{"formula": "baddeleyite-type HfO2", "case": "S_O, O site in a shell of 3 Hf, mean radius 2.08 Å, charge states +8 and +7 with net moments of 0 μB and 1 μB respectively", "xc": "HISS", "remark": "it has rearranged away from the named sites; the same atoms are lower as another defect; one charge is never the lowest (negative U); an unsure charge correction; such values missed their lab check", "vertical emission energy for radiative electron capture at charge state +8 [eV]": 1.90}
{"formula": "α-GaN", "case": "Ir_i, net spin moment: 0 μB for charge +1, 1 μB for charge 0", "xc": "HISS", "remark": "a lower electronic state was found; such values missed their lab check", "vertical emission energy for radiative electron capture at charge state +1 [eV]": 0.50, "vertical absorption energy for exciting an electron from the defect at charge 0 to the conduction band [eV]": 2.93, "vertical optical emission energy, defect to valence band, charge 0 before capture [eV]": 1.12, "vertical valence-band-to-defect transition energy, initial charge +1 [eV]": 3.55}
{"formula": "beta-Si3N4", "sg": "P63/m", "case": "As on Si's site, net spin 1 μB at charge 0 and 0 μB at charge -1, in a metastable form at charge -1", "xc": "HISS", "remark": "one charge is never the lowest (negative U); such values missed their lab check", "vertical emission energy for radiative electron capture at charge state 0 [eV]": 1.19, "vertical absorption energy for exciting an electron from the defect at charge -1 to the conduction band [eV]": 4.18, "vertical optical emission energy, defect to valence band, charge -1 before capture [eV]": 2.44, "vertical valence-band-to-defect transition energy, initial charge 0 [eV]": 5.44}
{"formula": "c-Si", "case": "Pt_Si–Sn_Si pair, net spin moment: 1 μB for charge +1, 0 μB for charge 0", "xc": "DD-r²SCAN", "remark": "the spin is unsure; such values missed their lab check", "vertical emission energy for radiative electron capture at charge state +1 [eV]": 0.62, "vertical absorption energy for exciting an electron from the defect at charge 0 to the conduction band [eV]": 0.92, "vertical optical emission energy, defect to valence band, charge 0 before capture [eV]": 0.23, "vertical valence-band-to-defect transition energy, initial charge +1 [eV]": 0.53}
{"formula": "4H-SiC", "sg": "P6_3mc", "case": "Ir_i, net spin moment: 0 μB for charge +1, 1 μB for charge 0", "xc": "HISS", "remark": "such values missed their lab check", "vertical emission energy for radiative electron capture at charge state +1 [eV]": 0.98, "vertical absorption energy for exciting an electron from the defect at charge 0 to the conduction band [eV]": 2.39, "vertical optical emission energy, defect to valence band, charge 0 before capture [eV]": 1.29, "vertical valence-band-to-defect transition energy, initial charge +1 [eV]": 2.70}
{"formula": "α-quartz SiO2", "sg": "P3221", "case": "S on O's site, net spin 0 μB at charge +2 and 1 μB at charge +1", "xc": "HSE06", "remark": "it has rearranged away from the named sites; the same atoms are lower as another defect; such energies were too low in their lab check", "vertical emission energy for radiative electron capture at charge state +2 [eV]": 4.09, "vertical valence-band-to-defect transition energy, initial charge +2 [eV]": 3.73}